First-principles data

Si(111), with one H on each top Si atom, then modified (added HF: 2.6 per nm²), recoil ejection of H from the surface, kick along the outward normal to the H atom, which has 1 H-Si bond to the surface and lies 1.44 Å below the highest atom, 1.15 nm² cell at 0 K by r2SCAN meta-GGA (remark: this method missed its lab check on differences between elements' cohesive energies) → E_removal (neutral H to infinite separation, unrelaxed) 3.63 eV
clean Cu(111) surface, C atom (bonded to 3 H and Si; one of 2 alike) of intact adsorbed SiMe2(NMe2)2, 1.14 nm⁻² coverage by r²SCAN+rVV10 → d_min(C–H) 1.09 Å, length of the longest carbon–hydrogen bond 1.10 Å, bonded C–Si distance 1.86 Å, z coordinate relative to the highest non-hydrogen atom of the slab without adsorbate 3.3 Å
palladium silicide (Pd2Si) (No. 189), off-stoichiometric, +0.2 at.% Pd by RPBE + dilute-defect thermodynamics (remark: the same calculation in r2SCAN missed its lab check on diffusion in compounds; the crystal distorts easily, so it may depend on the cell) → effective activation energy for Pd-vacancy-mediated diffusion in the basal plane at 300 °C (formation + migration) 2.11 eV, effective activation energy of diffusion perpendicular to the c axis at 300 °C, Pd interstitial mechanism, formation and migration included 0.38 eV
gas-phase dissociative electron attachment e⁻ + Ir(hfac) → Ir + hfac⁻, hfac: hexafluoroacetylacetonato by PBE0-D3(BJ)//ωB97X-D3(BJ) (remark: not checked against measurements; includes a large, rough spin-orbit shift) → thermodynamic threshold (T = 0 K) -0.54 eV
aluminum arsenide (AlAs) (No. 216), shear plane (111), shear direction [11-2], remaining stresses zero by r2SCAN meta-GGA → strain along the plane normal under 1.4% shear 0.0 %, strain along the plane normal under 3.5% shear 0.0 %, strain along the plane normal under 7% shear 0.0 %, strain along the plane normal under 10.5% shear 0.0 %, strain along the plane normal under 14% shear 0.0 %, strain along the plane normal under 17.5% shear -0.1 %
splitting of surface-bound Mo(NH2)I4 into surface-bound Mo(NH)I4 and one hydrogen adatom on the (001) face of beta-Mo2N terminated by molybdenum and nitrogen by rev-vdW-DF2 (remark: this method missed its lab check) → activation energy (Ea) relative to the adsorbed reactant state 1.20 eV
homonuclear pair of neutral krypton atoms in isolation, lowest-energy state found, classical scattering from the repulsive branch, as a function of c.m. collision energy by scalar-relativistic MP2 (remark: the same calculation in r2SCAN missed its lab check on noble gases' repulsion below 80 eV) → transport cross-section σtr at E = 100 eV 5.15 Å², transport cross-section σtr at E = 300 eV 2.96 Å², transport cross-section σtr at E = 1000 eV 1.51 Å²
bare TiN(100), Ru atom (bonded to 7 C) of intact adsorbed tricarbonyl(1,3-cyclohexadiene)ruthenium, coverage 0.86 per nm² by r²SCAN on r²SCAN+rVV10 geometries → net Bader charge of the ruthenium atom in the ground state 0.71 e, Bader charge of Ru with the core hole (hole charge included) 0.32 e, ΔN_Bader of the adsorbate (core-hole state minus ground state, overestimates charge transfer) 0.77
Ga dangling bond (backed by three N) with added OH near the interface of SiO2 on the polar faces of GaN, distance from interface 1 0.7 Å, within GaN, (0001) Ga-face in contact with SiO2 by r2SCAN meta-GGA (remark: one site in one model; the defect moves or rebonds away from this site; this method missed its lab check) → d(O-H), q = +2 0.987 Å, harmonic wavenumber of the O-H stretching vibration for charge state +2 3238 cm^-1, anharmonic oxygen-hydrogen stretching wavenumber, charge +2 2920 cm^-1, harmonic O–D stretching frequency, charge state +2 2357 cm^-1, anharmonic O-D LVM wavenumber, q = +2 2190 cm^-1
a-Si3N4 slab terminated by NH2 (4.3 nm⁻²) and NH (4.3 nm⁻²), reaction Mo(MeCp)(CO)2(NO) → Mo(MeCp)(CO)(NO)* + CO (Mo(MeCp)(CO)2(NO) = dicarbonyl(methylcyclopentadienyl)(nitrosyl)molybdenum) at a full inhibitor layer of acetic acid (bound by AcOH + NH2* → C2H3O2* + NH3; 4.3 per nm²), less one molecule per cell,, 10 Pa gas pressure, 1.16 nm² cell by transition-state theory on rev-vdW-DF2//r²SCAN+rVV10 (remark: not checked against measurements; its edge-sharing tetrahedra may be unusually reactive; one patch of a glass that a learned potential made; the slab has a lower form; with estimated vibrations) → log10 of the net turnover frequency in s⁻¹ at 150 °C, neglecting competing reactions -16.5, log10 of the net turnover frequency in s⁻¹ at 250 °C, neglecting competing reactions -13.7, log10 of the net turnover frequency in s⁻¹ at 350 °C, neglecting competing reactions -11.8
isolated system of one neutral fluorine atom and one neutral antimony atom, lowest electronic state found, relative to the separated-atom limit by scalar-relativistic Hartree-Fock (remark: not checked against measurements) → two-body interaction energy at 0.5 Å separation 921.6 eV, two-body interaction energy at 0.6 Å separation 519.6 eV, two-body interaction energy at 0.7 Å separation 310.4 eV, two-body interaction energy at 0.8 Å separation 195.5 eV, two-body interaction energy at 0.9 Å separation 126.5 eV, two-body interaction energy at 1 Å separation 77.75 eV
gas-phase dissociative electron attachment e⁻ + WO2(OMe) → WO2 + OCH3⁻ by r²SCAN-D4//ωB97X-D3(BJ) (remark: not checked against measurements) → thermodynamic threshold (T = 0 K) 3.44 eV
amorphous In-Ga-Zn oxide (In:Ga:Zn = 3:1:2), O vacancy holding one H (charge 0; as H on metal; the missing O was bonded to 3 In and 1 Ga; nearest metals Zn at 1.7 Å, Ga at 1.8 Å, In at 2.5 Å, Zn at 2.9 Å and Zn at 3.5 Å) by HSE06 on r²SCAN geometries (remark: not checked against measurements; a learned potential made the glass; this form is never the stable one in HSE06) → standard deviation of the full EPR spectrum due to In, Ga and H hyperfine splittings 66.9 mT, overall ESR hyperfine broadening from In, Ga and H nuclei (standard deviation σ, single dominant nucleus excluded) 17.8 mT, spin delocalization (participation ratio, fraction of the ~170-atom cell) 0.041
oxidative attack of H2O2 on the Si–Si bond of Si(SiH3)(OH)2–SiH3 (a cluster representing silicon) in water, pathway other than the lowest located, oxidation via two or more elementary steps, 3 additional waters treated explicitly, 1 molar etchant by LC-ωPBE-D3(BJ)/SMD//B3LYP-D4 (remark: this method missed its lab check) → Gibbs free energy barrier at 25 °C (largest rise from the reactants or any preceding minimum) 116.1 kJ mol⁻¹
Sn(tBu)(NMe2)3 adsorbed on α-cristobalite SiO2(101) with 4.9 single silanols per nm², non-dissociative adsorption, θ = 0.61 nm⁻² by ωB97M-V//r²SCAN+rVV10 (remark: the same calculation in r2SCAN+rVV10 missed its lab check) → adsorption energy E_ads (negative = exothermic) -1.24 eV
3C-SiC (F-43m), Nb on C's site by r²SCAN with HSE06 band edges (remark: a charge may not be stable) → ZPL position for electron capture by a center of charge +2 1.37 eV, relaxation energy for electron capture in charge state +2 0.39 eV, mean phonon energy of the q → q − 1 electron-capture transition with q = +2 56 meV, S (Huang–Rhys, lower bound) for e⁻ capture at q = +2 6.9, classical barrier for nonradiative electron capture in the +2 charge state 0.63 eV, emission linewidth at 300 K for electron capture by the +2 charge state 0.39 eV
Si36N22C28H54 model of a-SiCN:H at 39 at% H, reaction Si-CH3 + CH3OH → Si-OCH3 + CH4 of one molecule with one Si-CH3 bond, one scissile bond (1.86 Å) chosen for a low-lying product state, attacked Si centre bound to 1 H, 2 N and 1 C, leaving-group C bound to 3 H and 1 Si at 105°, 107° and 120° to the scissile bond by r²SCAN+rVV10 (remark: barely checked against measurements; the glass is a bond-switching model; probably about 0.2 eV too low, to judge by coupled cluster on molecules) → energy of the transition state with respect to the separated reactants (free molecule and glass) 2.07 eV, energy barrier relative to the most stable pre-reaction complex at the bond 2.48 eV
o-hafnia (No. 29), substitutional Si impurity at the Hf site, charge +1, spin 1/2, about C1 symmetry, nucleus: O with 1 Si at 1.87 Å and 2 Hf at 2.10 to 2.23 Å, 2.23 Å from the atom with the most spin by HSE06 hybrid DFT (remark: the electron may be partly the host's own) → net p-electron spin within the atom's projector augmented-wave sphere 0.210 electrons
adsorbed silicon atom on the Si-terminated surface of (10-11)-oriented C40 NbSi2, terminating atoms displaced, lowest energy found at the periodicity of the truncated bulk by RPBE + transition-state theory with r²SCAN vibrations (remark: the same calculation in r2SCAN missed its lab check on pure metals' adatoms; this form of the face wouldn't be stable in equilibrium) → log10 of the [010]-direction defect diffusion coefficient in cm²/s at 300 °C -4.8
Si0.5Ge0.5(100)-(2×1), with one Cl on each dimer atom, etch step Cl2(g) → Cl (held as an anion, near the surface but with no covalent bond to it) + Cl (on the site's own Si and its neighbour Ge), with the surface's Si-Ge parted (the first reaction of Cl2 near the Si-Ge back bond of (*Ge)(*GeCl)(*Si)SiCl), 1.22 nm² cell by HSE06-D3(BJ)//r²SCAN+rVV10 with a ωB97M-V cluster correction (remark: not checked against measurements; one random arrangement of the alloy) → E_ads of the reactant prior to reaction (more negative = stronger binding) -0.18 eV, product energy with respect to the separated reactants 0.21 eV
Sb-doped Si (Fd-3m, 9.2×10²⁰ cm⁻³, 1.85 at.% substitutional Sb), ordered array of charge-neutral dopants, undoped r2SCAN cell parameters, dopant point group -43m by r2SCAN meta-GGA (remark: not checked against measurements) → mean NN distance dNN of Sb 2.551 Å, Sb displacement from the substitutional site 0.00 Å, mean NN distance dNN of the replaced atom (undoped host) 2.357 Å
diffusion of subsurface C toward the Rh(110) surface, C coverage 1.6 nm⁻², lowest-energy subsurface site (depth ≤ 2.15 Å) → lowest-energy adsorption site by rev-vdW-DF2 → overall energy barrier without zero-point correction 0.29 eV, ZPE correction to Ea -0.03 eV, preexponential factor A at 300 °C 8.9e+12 s⁻¹
T′-La2PdO4 (I4/mmm), r2SCAN structure by LAK (remark: it has a gap, or nearly one, in some functional, so may be no metal) → product of bulk resistivity and electron mean free path for current along a, with constant mean free path 40.3 ×10⁻¹⁶ Ω m², ρ₀λ product along c (constant mean free path approximation) 8940 ×10⁻¹⁶ Ω m², ratio λ/⟨σ⟩ of mean free path to direction-averaged conductivity (constant λ) 60.3 ×10⁻¹⁶ Ω m²
a free-standing (110) film of 4 cation layers cut from rutile (P42/mnm) SnO2, 2×1 cell, with 2 HCl taken up on each face per 43 Å² cell by r²SCAN+rVV10 (remark: not checked against measurements; sensitive to the arrangement of H; the k-mesh can miss a band edge) → electron affinity (EA) based on the bulk conduction band edge, averaged over the top and bottom surfaces 6.40 eV